As measured, Ta2O5 (phase not stated) has a shear modulus of 58 GPa (effective C44 of textured sputtered film, surface acoustic waves) and a Young's modulus of 119 GPa (film, e-beam deposited on Co-Cr substrate). r2SCAN+rVV10 gives B-tantala (NSP calculation) a shear modulus of 78.6 GPa and a Young's modulus of 199 GPa.
r2SCAN meta-GGA gives TaVCrB2 (I4/m) a shear modulus of 214.1 GPa and a Young's modulus of 508 GPa.
r2SCAN meta-GGA gives Nb8Ge (Fmmm) a shear modulus of 47 GPa and a Young's modulus of 128 GPa.
r2SCAN+rVV10 predicts that La2YB3N6 (P-1) has a shear modulus of 58 GPa and a Young's modulus of 153 GPa.